First-principles data

## cyclo[C(CH<sub>2</sub>CH<sub>3</sub>)(SiCl)CHCHCHCH]* → cyclo[C(CH<sub>2</sub>CH<sub>3</sub>)(Si)CHCHCHCH]* + Cl* on Ru/Si-terminated CsCl-type RuSi(110)
harmonic transition-state theory on rev-vdW-DF2 results
remark: this method missed its lab check on barriers
log10 of the forward rate constant in s⁻¹ (200 °C): 3.7
log10 of the forward rate constant in s⁻¹ (300 °C): 5.3
log10 of the forward rate constant in s⁻¹ (400 °C): 6.4
log10 of the backward rate constant in s⁻¹ (300 °C, per site at unit coverages): 10.7

## polar orthorhombic (Pca21) Hf0.5Zr0.5O2 with Ce on 6.25% of the cation sites, (111) film at +3% biaxial strain, one quasi-random Hf15Zr15Ce2O64 cell, uniform polarization reversal through the tetragonal structure
HSE06 on r²SCAN+rVV10 geometries results
remark: the tetragonal structure is no minimum here, so the path may pass by others
calculated band gap (at the transition state): 3.83 eV

## Li and Y co-doped wurtzite ZnO (4.17% and 4.17% of cation sites, respectively), unstressed single-domain crystal, disorder represented by a single Zn<sub>44</sub>Li<sub>2</sub>Y<sub>2</sub>O<sub>48</sub> quasirandom cell
r2SCAN results
remark: not checked against measurements
piezoelectric constant e33: 1.50 C/m²
piezoelectric constant e31: -0.67 C/m²
piezoelectric constant e15: -0.49 C/m²
piezoelectric constant e31,f of a clamped film: -1.53 C/m²

## Si(100)-(2×1) surface with one NH<sub>2</sub> and one H per dimer and all NH<sub>2</sub> groups aligned on one side of the row, reaction NH2* + aniline → NHPh* + NH3, cell footprint 1.18 nm², gas pressure set to 10 Pa
transition-state theory on rev-vdW-DF2//r²SCAN+rVV10 results
remark: this method missed its lab check on sticking probabilities; with estimated vibrations
Arrhenius activation energy of the reaction from the adsorbed state (250 °C): 1.27 eV
log10 of the rate constant of the reaction from the adsorbed state in s⁻¹ (250 °C): -0.8
log10 of the reverse rate constant in s⁻¹ (250 °C): 0.9
log10 of the reaction probability per collision (250 °C): -12.6

## TiN(111) with a full monolayer of O at the next-layer N lattice sites and 1/3 ML H bonded to O, ethanol adsorbed, surface cell area 0.93 nm²
transition-state theory on rev-vdW-DF2//r²SCAN+rVV10 results
remark: not checked against measurements
Arrhenius activation energy of molecular desorption (250 °C): 0.65 eV
log10 of the rate constant of molecular desorption in s⁻¹ (150 °C): 9.0
log10 of the rate constant of molecular desorption in s⁻¹ (250 °C): 10.5
log10 of the rate constant of molecular desorption in s⁻¹ (350 °C): 11.5
log10 of the rate constant of molecular desorption in s⁻¹ (450 °C): 12.2

## a-InZnO (In:Zn = 1:1), O atom (neighbours Zn at 2.04 Å (which has 4 O), In at 2.21 Å (5 O), In at 2.26 Å (5 O), In at 2.34 Å (6 O); 3.02 Å from the defect) at an O vacancy (charge +1; the missing O was bonded to 2 In and 3 Zn; nearest metals Zn at 1.9 Å, In at 2.2 Å, Zn at 2.4 Å, Zn at 2.6 Å and In at 2.6 Å)
HSE06 on r²SCAN geometries results
remark: a learned potential made the glass; it may ionize in a larger cell; this form is never the stable one in HSE06
net s spin on the atom (in its PAW sphere): 0.006 electrons
net p spin on the atom (in its PAW sphere): 0.044 electrons

## amorphous SiO2 with 4.1 OH per nm², reaction O-[C5H15N2Si]* + Ru(EtCp)2 → O-Ru(EtCp)* + [C5H15N2Si]EtCp (Ru(EtCp)2 = bis(ethylcyclopentadienyl)ruthenium) at a full inhibitor layer of tris(dimethylamino)(methyl)silane (bound by SiMe(NMe2)3 + H* → SiC5H15N2* + C2H7N; 1.4 per nm²), less one molecule per cell,, 1.45 nm² cell
ωB97M-V//r²SCAN+rVV10 results
remark: not checked against measurements; from a constrained structure, not a true saddle; one patch of a glass that a learned potential made; the slab has a lower form
transition-state energy (relative to the separated reactants): 4.21 eV
activation barrier (from the adsorbed state): 5.46 eV

## MnP-type NiSi, Mn-on-Ni substitution (Mn<sub>Ni</sub>)
PBEsol results
remark: not checked against measurements
relaxation volume: 1.2 Å³
local moment on the solute: 0.7 μB
change in the total moment from the defect: 0.7 μB
slope of the formation energy with tensile biaxial strain in the (001) plane: 45 meV/%
slope of the formation energy with tensile strain under uniaxial stress along [100]: -18 meV/%

## the reaction CHCHCHCH(CH)O* + O* → CHCHCHCH(C)O* + OH* on Mo(111)
rev-vdW-DF2 results
C-H distance in the transition state (breaking bond): 1.49 Å
H-O distance in the transition state (forming bond): 1.31 Å
magnitude of the transition state's imaginary frequency (rigid slab): 1543 cm-1
net Bader charge on the adsorbate in the transition state: -3.11 e
zero-point correction to the forward barrier: -0.10 eV

## O-site vacancy in an amorphous InGaZnO<sub>4</sub> model cooled at 3 K/ps, simulation cell of 168 atoms, sample ID 4, Fermi level at the conduction band bottom, energies vs. ½O<sub>2</sub>
HISS results
remark: a learned potential made the glass; not checked against measurements
lowest formation energy plus long-range migration barrier (charge +2): 5.01 eV

## the midpoint of the slip by 1/6[11-2] on (111) in a random fcc Ir0.75Rh0.25 alloy, without segregation
r2SCAN results
remark: rough
expansion normal to the fault: 0.07 Å

## elementary step CH<sub>2</sub>NH* + * → CH<sub>2</sub>N* + H* on Co(0001)
optB88-vdW//rev-vdW-DF2 results
remark: the same calculation in rev-vdW-DF2 missed its lab check
activation barrier from the adsorbed reactant: 0.72 eV
energy of the transition state relative to the gas-phase reactant: -0.69 eV

## bare W(110), reaction Hf(NMe2)4 → C8H23HfN4* + H* (by C-H scission; Hf(NMe2)4 = tetrakis(dimethylamido)hafnium) at a full inhibitor layer of thiophene (bound by thiophene → C4H4S*; 2.7 per nm²), less one molecule per cell,, 1.48 nm² cell, gas at 10 Pa
transition-state theory on rev-vdW-DF2//r²SCAN+rVV10 results
remark: not checked against measurements; with estimated vibrations
Arrhenius activation energy of the reaction from the adsorbed state (250 °C): 0.45 eV
log10 of the rate constant of the reaction from the adsorbed state in s⁻¹ (250 °C): 4.1
log10 of the reverse rate constant in s⁻¹ (250 °C): 3.1
log10 of the reaction probability per collision (250 °C): -7.0

## amorphous In-Ga-Zn-O (In:Ga:Zn = 2:1:1), O atom (bonded to 1 Ga and 3 Zn at 1.88 to 2.09 Å), pristine structure from quench run 3
r²SCAN with semicore states results
remark: such values missed their lab check; a learned potential made the glass
quadrupole coupling C_Q of ¹⁷O: 3.71 MHz

## C<sub>2</sub>H<sub>4</sub>⁺ + AuCl + 2e⁻ fragmentation channel of gas-phase AuCl(C<sub>2</sub>H<sub>4</sub>) under electron impact
PBE0-D3(BJ)//ωB97X-D3(BJ) results
remark: not checked against measurements
thermochemical threshold energy at 0 K: 12.38 eV

## P6_3mc GaN with a substitutional Be_Ga concentration of 6.1×10²⁰ cm⁻³ (1.39% of Ga sites), periodic dopants in the neutral charge state, lattice vectors of the r2SCAN-relaxed undoped host, spin-orbit effects omitted
TASK on r²SCAN geometries results
remark: not checked against measurements
Fermi level below the valence band edge (undoped host with as many holes in jellium): 0.105 eV